Calculated properties

## outward H diffusion at stepped Rh(211), H_sub → H_ads between lowest-energy sites, starting depth ≤ 2.15 Å, weakest-bound of 11 adatoms per cell (15.5 nm⁻²), the rest coadsorbed
BEEF-vdW on rescaled rev-vdW-DF2 geometries results
remark: not checked against measurements
overall energy barrier without zero-point correction: 0.13 eV

## InF$_{3}$(01$\bar{1}$2), ligand transfer F* + SiBr4 → Br* + SiFBr3, which hands Br to a top In atom (originally bonded to 6 F), periodic surface cell, 1.17 nm² in area
rev-vdW-DF2//r²SCAN+rVV10 results
remark: r2SCAN+rVV10 missed its lab check on barriers; a more strongly bound state lies off this path
highest overall barrier between any state and a later state, with the desorption step counted: 0.28 eV

## outward diffusion of B at the Sc-terminated ScSi(010) surface, axes c < a < b, 1.7 B atoms/nm², from its most stable site up to 2.15 Å deep to that on the surface
rev-vdW-DF2 results
remark: not checked against measurements; run without spin, though it may be magnetic; metastable, as a structure with a displaced host atom lies over 1 eV lower
overall energy barrier without zero-point correction: 0.54 eV
ZPE-corrected barrier minus uncorrected barrier: -0.02 eV
attempt frequency at 300 °C: 6.9e+12 s⁻¹

## hydroxylated β-Ga2O3(010), with 5.8 terminal OH and 5.8 bridging OH per nm², reaction O-H* + In(NMe2)3 → O-In(NMe2)2* + HNMe2 (first ligand exchange), 1.37 nm² cell
RPBE//r²SCAN+rVV10 results
remark: r2SCAN+rVV10 missed its lab check on barriers; a barrierless path may exist; a more strongly bound state lies off this path; the path ends above the lowest product, and the step's own rise may be far lower
energetic span δE, max(E$_{j}$ − E$_{i}$) with state j after state i, desorption included: 0.07 eV